Simulation summary

Formula & Symmetry & System & Functional & Cell volume per atom [Å³/atom] \\
\hline
Cs2SbF5 & Cmcm, no. 63 & - & PBEsol & 21.3 \\
CaSc2HfO6 & R-3, no. 148 & - & PBEsol+U & 13.8 \\
In3AuSb4 & I-42m, no. 121 & - & PET-OMAD-S (machine-learned potential) & 33.0 \\
Ge3Se5O & P1 & - & HSE06 & 25.7 \\
In3GaSe2S2 & R3m, no. 160 & under uniaxial strain of +3% in the [11-20] direction & rVV10 & 28.0 \\
MgWSe4 & C2/c, no. 15 & - & SCAN+rVV10 & 25.0 \\
PbCdSn2Se4 & P2/m, no. 10 & under uniaxial strain of +1.5% in the [100] direction & HISS & 26.6 \\
CdZn3Se2Te2 & Pm, no. 6 & biaxially strained by -1.2% in the (010) plane & Stillinger-Weber (force field) & 26.4 \\
Ta2Pb & I4/mmm & -1.2% biaxial strain in the (110) plane & TM & 19.2 \\
MgScGa2 & P4/mmm, no. 123 & - & PBEsol & 17.6 \\
Zr3V3C5N & P4/mmm, no. 123 & - & r²SCAN+D3(BJ) & 11.0 \\
BaSrI2Cl2 & R3m & - & HSE06 & 38.8 \\
KLaSrF6 & P3, no. 143 & - & PBEsol & 15.0 \\
Ti2FeIr2NiAl2 & P-4m2, no. 115 & - & r²SCAN & 13.3 \\
Re2NiSn3 & Cmmm, no. 65 & - & HSE03 & 19.2 \\
CdNbPd2 & P4/mmm, no. 123 & - & SevenNet-0 (machine-learned potential) & 17.2 \\